[DFT-r2SCAN] Pd2CuAl in P4/mmm: ωp = 4.89 eV, √⟨v_F²⟩ = 8.13 ×10⁵ m/s, ρλ = 17.6 ×10⁻¹⁶ Ω m², smallest intraband plasma frequency = 4.27 eV, highest plasma frequency ωp in any direction = 5.94 eV, best-axis ρλ = 12.6 ×10⁻¹⁶ Ω m²
[DFT-r2SCAN] Ba3CdTi2O8 in P-3m1: average electron effective mass = 0.69 m_e
[DFT-r2SCAN] HfWZn4 in F-43m: Bader volume averaged over Hf sites = 14.1 Å3, Bader volume averaged over W sites = 20.7 Å3, Bader volume averaged over Zn sites = 13.3 Å3
[r²SCAN+U+rVV10] CuNiF2 in R-3m: first-neighbor distance r(Ni–F) = 1.98 angstrom, first-neighbor distance r(Cu–F) = 2.83 angstrom
[DFT-r2SCAN] KVNiAs2 in I-4m2: Bader volume averaged over K sites = 20.7 Å3, Bader volume averaged over V sites = 11.1 Å3, Bader volume averaged over Ni sites = 14.6 Å3, Bader volume averaged over As sites = 29.2 Å3
[DFT-r2SCAN] YNiZn in P-62m: abs. cross section per particle volume (small sphere in water, 400–700 nm) = 17 μm²/μm³, abs. cross section per particle volume (small sphere in water, 700–1350 nm) = 5.5 μm²/μm³
[DFT-r2SCAN] CeAg2Si2 in I4/mmm: NN Si–Si separation = 2.33 angstrom, first-neighbor distance r(Ag–Si) = 2.61 angstrom, first-neighbor distance r(Ce–Si) = 3.22 angstrom
[DFT-r2SCAN] In3GaF6 in Fm-3m: theoretical density = 4.98 g/cc
[DFT-r2SCAN] La2Pt6P3 in I41/amd: enthalpy of formation = -1.11 eV per atom
[DFT-r2SCAN] Ca2RhZn in Amm2: Re(ε) at 633 nm = -4.8, imaginary part of the dielectric function at 633 nm = 13
[DFT-r2SCAN] Y6Sc2Al in P4_2/mnm: average QTAIM charge of Y = 0.75 e, average QTAIM charge of Sc = -0.91 e, average QTAIM charge of Al = -2.66 e
[DFT-r2SCAN] CaIr5P2 in Immm: interband ε2 averaged over 800–2500 nm = 27
[DFT-r2SCAN] Ti2MnIr in Fm-3m, 193Ir Mössbauer spectrum: Ir Mössbauer isomer shift with respect to iridium metal = 2.12 mm/s, Ir quadrupole splitting = 0.00 mm/s
[DFT-r2SCAN] Ca2Cu(Te2O4F2)(TeO3)2 in P-1: enthalpy of formation = -1.79 eV per atom
[r²SCAN+U+rVV10] Ca5MnCl12 in C2/m: average QTAIM charge of Ca = 1.59 e, average QTAIM charge of Mn = 1.46 e, average QTAIM charge of Cl = -0.79 e
[r²SCAN+rVV10] MgZr4Te8 in C2/m: Bader volume averaged over Mg sites = 6.3 Å3, Bader volume averaged over Zr sites = 15.4 Å3, Bader volume averaged over Te sites = 39.3 Å3